First-principles data

| compound | symmetry | theory | remark | result |
|---|---|---|---|---|
| Mg2Pd5Au | Pbam | r2SCAN meta-GGA | - | plasma frequency ω_p 4.95 eV; root-mean-square Fermi velocity 4.44 ×10⁵ m/s; bulk resistivity × electron mean free path 11.0 ×10⁻¹⁶ Ω m²; lowest Drude plasma frequency 4.88 eV; plasma frequency along the direction where it is highest 5.06 eV; ρλ along the most favorable axis 10.2 ×10⁻¹⁶ Ω m² |
| hafnium zirconium nitride HfZr5N6 | #12 | r2SCAN meta-GGA | metallic, and in good metals electrons carry most of the heat | bulk modulus divided by modulus of rigidity 1.69; compressional wave velocity 7.57 km/s; transverse sound velocity 4.36 km/s; v_m 4.84 km/s; Debye characteristic temperature 629 K; κ_L,min 1.7 W m⁻¹ K⁻¹ |